Computed values

- N at the (11-24)[1-100] symmetric tilt grain boundary in hcp Ru, one solute atom per 0.65 nm²: r²SCAN (remark: not checked against measurements; the host has moments that may be an artifact) surface binding energy of the solute relative to an interstitial site in bulk Ru, negative for binding, at the most stable site on either fracture surface -2.74 eV
- N at the coincidence interface of Ru(0001) with N-terminated WC-type TaN(0001), one solute atom per 1.01 nm², matched at 16:13 surface cells, rotated by 13.9°, TaN strained by 2.2% and 2.2%: r²SCAN (remark: not checked against measurements; an idealized interface, with no sites tried inside the TaN; the fracture surfaces are metastable) E$_{FS}$^seg, bulk Ru interstitial site to Ru fracture surface (negative if bound) -3.09 eV
- N at the CSL interface of Ru(0001) with two graphene layers, one solute atom per 0.82 nm², matched at 13:16 surface cells, rotated by 13.9°, graphene strained by -1% and -1%: r2SCAN+rVV10 (remark: not checked against measurements; an idealized interface, with no sites tried inside the graphene; may not be fully relaxed) free-surface segregation energy from an interstitial site in bulk Ru (negative if bound) (solute on the graphene fracture surface) 2.67 eV